dimerized Ge(100)-(2×1), θ(H) = 1 ML, one H on every dimer atom, reaction Ge-H* + SiCl4 → Ge-SiCl3* + HCl (ligand exchange on a hydrogen-ended surface), in-plane supercell area 1.28 nm²
functional: r²SCAN+rVV10
ZPE contribution to the surface reaction barrier Ea, referenced to the adsorbed reactant: -0.08 eV
zero-point vibrational energy (ZPVE) correction to the TS energy, relative to the separated reactants: -0.06 eV
change in zero-point energy on adsorption, before reaction: 0.02 eV
ZPE(separated products) − ZPE(separated reactants): -0.04 eV

antipolar orthorhombic Pbca ZrO₂ with a calcium cation fraction of 3.12% and a compensating oxygen-vacancy concentration of 1.56% of O sites, in-plane lattice fixed to the polar phase's (111) plane at +1% biaxial strain, most stable orientation of this phase, one Zr₃₁CaO₆₃ special quasirandom structure
functional: DFT-LDA
remark: not checked against measurements
calculated band gap (counting any defect levels): 3.55 eV

thermal ALD of Ru on Ru(0001) from [RuCl2(CO)3]2, then CH3CH2OH, doses: 10 Pa for 2 s then 100 Pa for 10 s, with 5 s purges
functional: a mean-field microkinetic model on RPBE//rev-vdW-DF2 (worse than guessing on published processes)
remark: this model missed its lab check; the model has no sink for the precursor's carbon, so any that stays limits growth; no growth of Ru; that may be false, as this functional puts deposition too far uphill
net Ru growth per cycle at 100 °C: 0.00 atoms/nm²
net Ru growth per cycle at 200 °C: 0.00 atoms/nm²
net Ru growth per cycle at 300 °C: 0.040 atoms/nm²

cubic diamond (C), interstitial Zn (Znᵢ) diffusion, path: the lowest for long-range travel, charge +2
functional: r2SCAN meta-GGA
remark: this method missed its lab check
ΔVm (> 0 if the migration barrier rises under compression): 1.3 Å3
strain derivative of the migration barrier for biaxial strain in the (001) plane (tensile positive): -65 meV/%
smallest signed change in migration barrier per unit tensile strain over all orientations, uniaxial stress along [110]: -145 meV/%
largest (most positive) strain coefficient of the migration energy among orientations, under uniaxial tension along [110]: 81 meV/%

monoclinic InGaZnO₄ in P2/m, #10, Zn–Ga defect pair (ZnGa–GaZn), Ga and Zn arranged in rows, defect charge +1, total spin 1/2, approximate point group C1
functional: PBEsol on HSE06 geometries
integrated spin density summed over all Ga sites: -0.01 electrons
integrated spin density summed over all In sites: 0.00 electrons
integrated spin density summed over all O sites: 0.89 electrons
integrated spin density summed over all Zn sites: 0.12 electrons

3-layer InSe with AbbA BccB CaaC stacking, anions in capital letters, lowest plane first, gate-doped equally from both sides, carrier distribution at 300 K, atoms not allowed to move
functional: DFT-LDA
remark: not checked against measurements
fraction of the 2DHG in layer 1 from the bottom at sheet density ps = 0.3×10¹³ cm⁻²: 0.26
fraction of the 2DHG in layer 2 from the bottom at sheet density ps = 0.3×10¹³ cm⁻²: 0.48
fraction of the 2DHG in layer 3 from the bottom at sheet density ps = 0.3×10¹³ cm⁻²: 0.27
layer-resolved carrier fraction (layer 1 from the bottom, ne = 0.3×10¹³ cm⁻²): 0.30
layer-resolved carrier fraction (layer 2 from the bottom, ne = 0.3×10¹³ cm⁻²): 0.35
layer-resolved carrier fraction (layer 3 from the bottom, ne = 0.3×10¹³ cm⁻²): 0.34

surface step CH₂CH* + O* → CH₂C* + OH* on the (111) face of copper
functional: harmonic transition-state theory on rev-vdW-DF2
remark: this method missed its lab check on barriers
log10 k_fwd (s⁻¹ per site, unit coverages) at 200 °C: 4.7
log10 k_fwd (s⁻¹ per site, unit coverages) at 300 °C: 6.2
log10 k_fwd (s⁻¹ per site, unit coverages) at 400 °C: 7.2
common logarithm of the rate constant of the back reaction in s⁻¹ per site, at 300 °C and unit coverages: 3.3

Σ57 (227)[1-10] symmetric tilt grain boundary in bcc W
functional: PBEsol + Landauer transport
remark: the same calculation in r2SCAN missed its lab check
RA product: 1.35 fΩ m²
R̄: 56.1 %
ballistic Landauer conductance per unit area: 0.4149 ×10¹⁵ S/m²

Al₀.₆₇Sc₀.₃₃N (wurtzite), La content 8.33% of cation sites, no applied stress, one SQS realization with cell contents Al₂₈Sc₁₆La₄N₄₈, uniformly poled (one domain)
functional: r²SCAN+rVV10
remark: this method missed its lab check
33 component of the piezoelectric strain tensor d: 20.1 pm/V
31 component of the piezoelectric strain tensor d: -7.8 pm/V
15 component of the piezoelectric strain tensor d: -5.4 pm/V
clamped-film piezoelectric coefficient d33,f along c: 11.23 pm/V

interstitial hydrogen at the commensurate interface between tetragonal-phase MoSi₂(110) and silicon-terminated 3C-SiC(111), area per solute 0.71 nm², supercell with 4:9 surface cells, rotation angle 0.1°, in-plane strains in SiC of -2% and -2.3%
functional: r2SCAN meta-GGA
remark: not checked against measurements; an idealized interface, with no sites tried inside the SiC; includes a transfer of charge that parted faces wouldn't have
bulk-to-free-surface segregation energy of an interstitial solute, bulk MoSi₂ to SiC fracture surface (negative ⇒ segregation favoured): -2.83 eV

the aqueous cleavage of the Si-O bond of Si(OH)2F-OSi(OH)3 (a cluster model of SiO2) by water (helped by H3PO4), 3 further explicit waters, etchant at 1 mol/L, associative path
functional: r²SCAN-D4/SMD//B3LYP-D4
remark: this method missed its lab check
Gibbs energy of activation at 25 °C taken as the largest increase from the reactants or any preceding minimum: 41.2 kJ mol⁻¹
common logarithm of the transition-state theory (TST) rate per bond per second in 1 molar etchant at 25 °C: 5.6

cubic RuSi in Pm3̄m, #221, freestanding 1.09 nm (111) film, atomic layers: 13, termination: Si on both faces
functional: r2SCAN meta-GGA
relaxed interlayer spacing d_1,2 (layers numbered from the top): 0.844 Å
relaxed interlayer spacing d_2,3 (layers numbered from the top): 0.620 Å
relaxed interlayer spacing d_3,4 (layers numbered from the top): 1.022 Å

initially bare Pt(111), after adsorbing 1.2 H per nm², 0.80 nm² cell
functional: r²SCAN+rVV10
remark: r2SCAN+rVV10's magnetism here may be an artefact
mean Bader charge before modification of surface Pt bonded to 1 H of the added atoms: -0.05 e
avg. Bader partial charge, surface Pt carrying 1 added H, after modification: -0.03 e
avg. Pt-Pt back bond length, surface before modification, intact bonds, surface Pt with 1 added H: 2.782 Å
average length of the unbroken Pt–Pt back bonds after surface modification, for surface Pt atoms with 1 added H attached: 2.815 Å

non-crystalline In-Zn oxide of metal composition In:Zn = 1:5, O atom (bonded to 4 Zn; 3.86 Å from the defect) at interstitial H (charge -1; as a hydroxyl; nearest metals Zn at 2.3 Å, Zn at 2.4 Å, Zn at 2.4 Å, Zn at 2.5 Å and In at 2.8 Å)
functional: LAK on r²SCAN geometries
remark: such values missed their lab check; a learned potential made the glass; it may ionize in a larger cell; metals trap two of the electrons, and in HSE06 such forms are almost never as stable as charge +1
¹⁷O NMR quadrupolar coupling parameter C_Q: 2.40 MHz

H–Si(111) (one Si–H bond per top-layer atom), F atom (bonded to Si of the surface) of reacted NF3 (split into F2N (on Si) and F (on Si)), adsorbed at an areal density of 0.87/nm²
functional: PBEsol ΔSCF on r²SCAN+rVV10 geometries
remark: not checked against measurements; other products may be lower
F 1s binding energy minus that of F bonded to N in gaseous NF₃: -4.44 eV

tetragonal MoSi₂ in I4/mmm, #139, interstitial Sn (Snᵢ) diffusion
functional: r2SCAN meta-GGA
remark: not checked against measurements; a lower, disordered structure isn't counted
barrier to migration parallel to the (001) plane: 2.43 eV
upper bound on the migration barrier for three-dimensional diffusion: 3.68 eV

wurtzite AlN co-doped with Zn (16.7% of cation sites) and Ge (16.7% of cation sites), unstressed, disorder represented by a single Al₃₂Zn₈Ge₈N₄₈ quasirandom cell
functional: r²SCAN+rVV10
mass density: 4.260 g/cm3
effective polar phonon wavenumber perpendicular to c: 613 1/cm
effective polar-mode frequency along the c-axis: 581 1/cm

HF₂⁻-induced rupture of the Ge–H bond of GeH₃-H in aqueous media, reactants plus 3 explicit H2O, etchant conc. 1 M, direct non-adduct route
functional: r²SCAN-D4/SMD//B3LYP-D4
remark: this method missed its lab check
Gibbs free energy of association of the separated reactants into the reactant complex at 25 °C: 26.3 kJ mol⁻¹
Gibbs energy of activation Δ‡G from separated reactants (germanium–fluorine bond formation, germanium–hydrogen bond cleavage and hydrogen transfer, T = 25 °C): 115.2 kJ mol⁻¹
free energy of the product complex with respect to the isolated reactants at 25 °C: 12.2 kJ mol⁻¹

MnP-type RhAs, r2SCAN-optimized geometry with lattice parameters b < a < c
functional: r2SCAN meta-GGA
ρ₀λ product along a (constant mean free path approximation): 30.1 ×10⁻¹⁶ Ω m²
ρ₀λ product along b (constant mean free path approximation): 19.9 ×10⁻¹⁶ Ω m²
resistivity–mean free path product for transport along c, constant-λ approximation: 15.9 ×10⁻¹⁶ Ω m²
resistivity × mean free path (constant MFP, based on direction-averaged conductivity): 20.5 ×10⁻¹⁶ Ω m²

polar Pca2₁ phase of ZrO₂ with 6.25 cat.% Sc and compensating vacancies on 1.56% of O sites, no applied stress, random alloy modelled by one Zr₃₀Sc₂O₆₃ SQS, single-domain, axis convention: 1 the longest axis, 3 parallel to P on the fluorite-referenced branch
functional: DFT (PBEsol)
remark: not checked against measurements
elastic tensor component C11: 352 GPa
elastic tensor component C22: 367 GPa
elastic tensor component C33: 366 GPa
elastic tensor component C23: 126 GPa
elastic tensor component C13: 112 GPa
elastic tensor component C12: 143 GPa

Si₄₂C₁₀O₆₄ model of amorphous silicon oxycarbide containing 9 at.% carbon and no hydrogen, reaction Si-C + NH3 → Si-NH2 + H-C of one molecule with one Si-C bond, 3 typical bonds, averaged
functional: rev-vdW-DF2 on r²SCAN+rVV10 geometries
remark: barely checked against measurements; the glass is a bond-switching model; probably about 0.2 eV too low, to judge by coupled cluster on molecules
transition-state energy relative to the gas-phase molecule and pristine glass: 3.30 eV

hexagonal NbSi₂ in P6₂22, #180, freestanding 0.37 nm (101̄0) film, 5 atomic planes thick, silicon outermost on each side, initially 0.66 Å from the silicon plane beneath, conduction along [0001] at 300 K
functional: PBEsol + non-self-consistent spin-orbit coupling on rescaled r²SCAN geometries
remark: not checked against measurements
width-normalized ballistic conductance: 1.56 G₀/nm
ballistic conductance per unit area: 0.329 ×10¹⁵ S/m²
ballistic conductance per unit area relative to bulk: 0.937
relative conductivity σ/σ_bulk (constant-τ approximation, same τ for both): 0.885

pristine (100) surface of TiN, reaction [C6H6N]* + WCl5 → Cl* + [C6H6N]WCl4 at a full inhibitor layer of aniline (bound by aniline → C6H6N* + ½ H2; 4.5 per nm²), in-plane cell area 1.78 nm²
functional: r²SCAN+rVV10
remark: not checked against measurements; an inhibitor lifts off the surface, over an unknown barrier; from a constrained structure, not a true saddle
saddle-point energy relative to the isolated reactants: -1.71 eV

amorphous InGaZnO_x (In/Ga/Zn molar ratio 10/1/1), O atom (bonded to 2 In and 2 Zn; 3.14 Å from the defect) at an O vacancy holding two H (charge 0; as two H on metals; the missing O was bonded to 2 In, 1 Ga and 1 Zn; nearest metals Ga at 2.2 Å, Zn at 2.2 Å, In at 2.2 Å, In at 2.3 Å and In at 3.6 Å)
functional: r2SCAN meta-GGA
remark: not checked against measurements; a learned potential made the glass; with the core hole its sign may differ
initial-state O 1s core-level binding energy shift relative to the O average in the defect-free film: -0.58 eV
initial-state O 1s core-level binding energy shift relative to the same atom in the defect-free structure: -0.04 eV